First-principles data

SrEr2Te4 (space group Pnma) was studied in r2SCAN+rVV10, where its E_f(V_Te) at the surface equals 3.92 eV.

yttrium(III) telluride (space group R-3m) (element: Te) was studied in r2SCAN+D4, where its E_f(V_Te) at the surface equals 3.69 eV.

Within r2SCAN+rVV10, bismuth telluride (space group C2/m) is found to have an E_f(V_Te) at the surface of 1.31 eV.

Within r2SCAN+rVV10, CaY2Te4 (space group R-3m) (element: Te) is found to have an E_f(V_Te) at the surface of 3.70 eV.

MgSc2HfTe6 (space group Fdd2) was studied in r2SCAN+rVV10, where its E_f(V_Te) at the surface equals 2.67 eV.

Lu6Y4Te15 (space group R-3c) was studied in r2SCAN+D4, where its E_f(V_Te) at the surface equals 3.60 eV.

Pb3SnTe4 (space group Pm-3m) was studied in r2SCAN+rVV10, where its E_f(V_Te) at the surface equals 1.59 eV.

Lu2Te3 (space group C2/m) (element: Te) was studied in r2SCAN+D4, where its E_f(V_Te) at the surface equals 3.65 eV.